Crystal & Case & Method & Remark & Result \\
\hline
HfF$_{4}$ (amorphous) & ligand transfer F* + Zn(CH3)2 → CH3* + ZnF(CH3), which hands CH3 to a top Hf atom (originally bonded to 6 F), surface unit cell of 1.39 nm² & transition-state theory on HSE06-D3(BJ)//r2SCAN+rVV10 & r2SCAN+rVV10 missed its lab check on barriers; one site of one small amorphous model; the products lie above the transition state & log10(rate/s⁻¹) per free site, from the gas at 1 Torr and 250 °C 4.2; log10(rate/s⁻¹) per free site, from the gas at 1 Torr and 350 °C 3.6; log k (k in s⁻¹) for barrier crossing from the initial state at 150 °C 11.4; log k (k in s⁻¹) for barrier crossing from the initial state at 250 °C 11.5; log k (k in s⁻¹) for barrier crossing from the initial state at 350 °C 11.7 \\
single Co adatom on one pseudomorphic layer of Ni grown on Cu(111) & - & RPBE & not checked against measurements; the added element's arrangement is assumed & E$_{d}$ (hopping, easiest direction) 0.111 eV \\
cubic scandium(III) oxide & defect pair of a N-for-O substitution and a N-for-O substitution ($\mathrm{N_{O}}$–$\mathrm{N_{O}}$), defect charge +2, C2 point symmetry & PBEsol at r2SCAN's lattice & - & bond length r(N–N) in the defect center 1.268 Å \\
surface step Al(Me-amd)(CH$_{3}$)$_{2}$* → Al(CH$_{3}$)$_{2}$* + Me-amd* on the Al/Ru-terminated RuAl(110) surface & Me-amd: N,N'-dimethylacetamidinate & r2SCAN+rVV10//rev-vdW-DF2 & the same calculation in rev-vdW-DF2 missed its lab check; the slab's lower magnetic state isn't used; further bonds break past the saddle & barrier height from the adsorbed reactant to the transition state 0.22 eV; apparent activation energy relative to the gas-phase reactant -2.25 eV \\